First-principles data

According to r²SCAN+rVV10, the band of the wag of CH2 bonded to two C (one mode per cell) at the reacting site after the step O-H* + Si(nPr)(OMe)3 → O-Si(nPr)(OMe)2* + MeOH on α-cristobalite SiO2(101) with 4.9 single silanols per nm² (1.6 nm² cell) (remark: not checked against measurements; the product may have lower forms) has an infrared band strength per cell for out-of-plane polarisation of 0.8 km/mol.

At the LC-ωPBE-D3(BJ)/SMD//B3LYP-D4 level, OH⁻ attack on a GaCl₂(H₂O)-NH₂ cluster representing GaN with Ga–N bond rupture in aqueous medium (extra explicit H2O: 3, etchant: 1 mol/L, reaction type: hydrolysis) (remark: this method missed its lab check; the metal has fewer neighbors than in many solids, so may react far more easily than its film; the metal may hold too few waters; ωB97M-V's barriers on metals are below measured ones) shows an overall free-energy barrier ΔG‡ (25 °C, largest climb from the reactants or any earlier minimum) of 27.0 kJ/mol and a log10 of the pseudo-first-order Eyring rate constant per bond in s⁻¹ at 25 °C and 1 mol/L etchant of 8.1.

At the ωB97M-V//ωB97X-D3(BJ) level, the gas-phase dissociative electron attachment e⁻ + MoCl5(NHMe2) → MoCl5⁻ + HNMe2 (remark: not checked against measurements) shows a thermochemical threshold E_th(0 K) of -3.21 eV.

According to PBE0-D3(BJ)/SMD//B3LYP-D4 with 12 explicit outer waters, the formation of [Fe(C₂H₈N₂)₂(H₂O)₂]³⁺ from [Fe(C₂H₉N₂)(OH)(H₂O)₄]³⁺ and C₂H₈N₂ in aqueous solution with release of 3 H₂O (ligand, in any protonation state: ethylenediamine) (remark: the same calculation in ωB97M-V/SMD missed its lab check; the method's mean absolute error on like measurements is 2.2 log units; a structure keeps a stray imaginary mode) has a log10 of the complex formation constant at 25 °C of 4.6.

According to HSE06, hydrogen interstitial (H_i) in a-In-Ga-Zn-O with In:Ga:Zn = 1:3:6 (no. of sampled sites that can trap electrons: 32, Fermi level position: CBM) (remark: a learned potential made the glass) has a fraction of sites where charge state +1 has the lowest formation energy of 97 % and a fraction of sites where charge state -1 has the lowest formation energy of 3 %.

According to ωB97M-V//ωB97X-D3(BJ), gaseous Ta(CF3)Cl3 (name: trichloro(trifluoromethyl)tantalum) (remark: not checked against measurements) has an adiabatic EA of 2.34 eV.

According to r²SCAN+rVV10, an inhibitor layer of benzoic acid (bound by PhCOOH + NH2* → C7H5O2* + NH3) on a-Si₃N₄ surface bearing 4.3 NH₂ groups and 4.3 NH groups per nm² (supercell area 1.16 nm², surface density 0.9 molecules per nm²) (remark: one patch of a glass that a learned potential made; the slab has a lower form) has an average O-Si bond length to the surface of 1.71 angstrom, a Bader charge of the largest adsorbed moiety of a molecule, averaged over the molecules of -0.88 e and an inhibitor-induced change in the dipole moment of the cell, relative to the uninhibited surface, positive if its positive end points away from the surface of 0.03 e Å.

According to ωB97M-V//ωB97X-D3(BJ), the gas-phase silylation Rh(EtCp)(chd) + SiH4 → Rh(SiH3)(chd) + EtCpH (EtCpH: 1-ethylcyclopentadiene, chd: 1,3-cyclohexadiene) (remark: not checked against measurements; part of the path wasn't followed, so the barrier may be higher) has an enthalpy change at 298 K from the separated reactants to the singlet activated complex of step 2 of 2 of 74.8 kJ/mol.

According to LAK on r²SCAN geometries, an O atom (bonded to 3 In; 2.97 Å from the defect) at an O vacancy holding one H (charge +1; as H on metal; the missing O was bonded to 3 In and 1 Zn; nearest metals Zn at 1.8 Å, In at 2.2 Å, In at 2.3 Å, In at 2.5 Å and In at 3.6 Å) in amorphous In-Ga-Zn oxide (In:Ga:Zn = 5:1:3) (remark: such values missed their lab check; a learned potential made the glass) has an electric quadrupole coupling constant C_Q of the O-17 nucleus of 3.78 MHz.

According to PBEsol, gallium mononitride in P6₃mc, #186 (WZ, [0001] tension, other σ_ij = 0) has a Cauchy stress at 1% tensile strain of 3.41 GPa, a Cauchy stress at 2.5% tensile strain of 8.53 GPa, a Cauchy stress at 5% tensile strain of 16.6 GPa, a Cauchy stress at 7.5% tensile strain of 23.8 GPa, a Cauchy stress at 10% tensile strain of 29.6 GPa and a Cauchy stress at 12.5% tensile strain of 33.2 GPa.

At the r²SCAN-D4//PBE0-D3(BJ) level, the gas-phase reaction Al(N(CH3)2)2(CH3) → AlH(N(CH3)2)(CH3) + CH3NCH2 (remark: the same calculation in ωB97M-V missed its lab check) shows a reaction enthalpy at 298 K of 171.2 kJ/mol.

According to PBEsol, Lu-doped layered hexagonal Al₀.₆₇Sc₀.₃₃N (12.5% of cation sites, layers held flat) (σ = 0, single SQS configuration, Al₂₆Sc₁₆Lu₆N₄₈) (remark: not checked against measurements) has a lattice parameter a of 3.501 angstrom and a lattice parameter c of 4.374 angstrom.

At the r²SCAN+rVV10//rev-vdW-DF2 level, the reaction CuCl* → Cu* + Cl* on Al-terminated θ-CuAl2(001) precovered with 6.8 CH3 per nm² (simulation cell of 1.46 nm² in the surface plane) (remark: the same calculation in rev-vdW-DF2 missed its lab check on clean surfaces' barriers; the surface itself rearranges; the layer rearranges into a higher form than its reference, and a lower one may exist; an adsorbed atom has sunk below the surface; the saddle has no imaginary mode on a rigid slab) shows an activation barrier for the back reaction starting from separately adsorbed products of 1.04 eV.

At the RPBE + transition-state theory with r²SCAN vibrations level, niobium trialuminide in I4/mmm, #139 (stoichiometric, D0_22 structure) (remark: the same calculation in r2SCAN missed its lab check on diffusion in compounds; leaves out a mechanism that could be faster; a lower path may exist) shows an Arrhenius activation energy of the basal-plane mass-transport diffusion coefficient of Al (not the tracer coefficient) at 300 °C of 2.65 eV, a log10 of the mass-transport (not tracer) diffusion coefficient of Al in cm²/s at 100 °C in the basal plane of -36.8, a log10 of the mass-transport (not tracer) diffusion coefficient of Al in cm²/s at 300 °C in the basal plane of -24.3 and a log10 of the mass-transport (not tracer) diffusion coefficient of Al in cm²/s at 400 °C in the basal plane of -20.9.

At the r2SCAN level, the face-centred cubic Cu(111) / O / face-centred cubic Cu(111) stack with O at 7.5 × 10¹⁴ cm⁻² (stacking from bottom to top, close-packed rows parallel, leads aligned) (remark: an idealized interface) shows an oxygen net Bader charge per unit area of -8.6 e/nm².

At the r2SCAN level, V_O + H near the interface of a-HfO₂ on a-InGa₃Zn₂O₈ (0.7 Å into the a-InGa₃Zn₂O₈ from interface 1) (remark: one site in one model; a nearby site is lower; a lower state of another sort isn't counted; a lower structure may be missing; the passivant doesn't stay bonded at the defect; its depth differs with its charge; not checked against measurements) shows an E_b(H) referenced to H interstitial 4.9 Å inside a-InGa₃Zn₂O₈, bound > 0, E_F = E_V of a-InGa₃Zn₂O₈ of 0.13 eV, an E_b(H) referenced to H interstitial 4.9 Å inside a-InGa₃Zn₂O₈, bound > 0, E_F = midgap of a-InGa₃Zn₂O₈ of 0.13 eV and an E_b (positive if bound) vs. interstitial H 4.9 Å into amorphous InGa₃Zn₂O₈, E_F at the conduction band minimum of amorphous InGa₃Zn₂O₈ of 0.13 eV.